With non-spin-polarized r2SCAN+rVV10//rev-vdW-DF2, we obtain for the bond scission of adsorbed MoO2Br2 that gives MoO2Br* and Br* on molybdenum (111) (remark: the same calculation in rev-vdW-DF2 missed its lab check; these minima needn't be the lowest) a forward reaction barrier relative to the local minimum directly before the TS of 0.081 eV and a reverse barrier from the local minimum just after the transition state of 0.004 eV.
Calculations on the bond scission of adsorbed CHNH2 that gives CHNH* and H* on ruthenium (10-11) with non-spin-polarized r2SCAN+rVV10//rev-vdW-DF2 (remark: the same calculation in rev-vdW-DF2 missed its lab check; these minima needn't be the lowest) yield a forward reaction barrier relative to the local minimum directly before the TS of 0.448 eV and a reverse barrier from the local minimum just after the transition state of 1.457 eV.
Calculations on MoO2Cl(ads) → MoO2(ads) + Cl(ads) on Mo3Si(110) with non-spin-polarized r2SCAN+rVV10//rev-vdW-DF2 in VASP (remark: the same calculation in rev-vdW-DF2 missed its lab check; these minima needn't be the lowest) yield a forward reaction barrier relative to the local minimum directly before the TS of 0.437 eV and a reverse barrier from the local minimum just after the transition state of 0.281 eV.
Calculations on the bond scission of adsorbed CH2C(C)O that gives CHC(C)O* and H* on rhodium (211) with non-spin-polarized r2SCAN+rVV10//rev-vdW-DF2 in VASP (remark: the same calculation in rev-vdW-DF2 missed its lab check; these minima needn't be the lowest) yield a forward reaction barrier relative to the local minimum directly before the TS of 0.262 eV and a reverse barrier from the local minimum just after the transition state of 0.685 eV.
Calculations on the reaction AlH3(N(CH3)3)* → AlH2(N(CH3)3)* + H* on IrAl(110) with non-spin-polarized r2SCAN+rVV10//rev-vdW-DF2 in VASP (remark: the same calculation in rev-vdW-DF2 missed its lab check; these minima needn't be the lowest) yield a forward reaction barrier relative to the local minimum directly before the TS of 0.180 eV and a reverse barrier from the local minimum just after the transition state of 0.012 eV.
With non-spin-polarized r2SCAN+rVV10//rev-vdW-DF2 in VASP, we obtain for the reaction SiClN(CH3)2* → N(CH3)2* + SiCl* on C54-TiSi2(111) (remark: the same calculation in rev-vdW-DF2 missed its lab check; these minima needn't be the lowest) a forward reaction barrier relative to the local minimum directly before the TS of 0.002 eV and a reverse barrier from the local minimum just after the transition state of 0.726 eV.
Calculations on dissociation of adsorbed cyclo[CH(O)CH2CH2CHCHCH2CH2CH] into cyclo[C(O)CH2CH2CHCHCH2CH2CH]* and H* on Cu(111) with non-spin-polarized r2SCAN+rVV10//rev-vdW-DF2 (remark: the same calculation in rev-vdW-DF2 missed its lab check; these minima needn't be the lowest) yield a forward reaction barrier relative to the local minimum directly before the TS of 0.410 eV and a reverse barrier from the local minimum just after the transition state of 0.847 eV.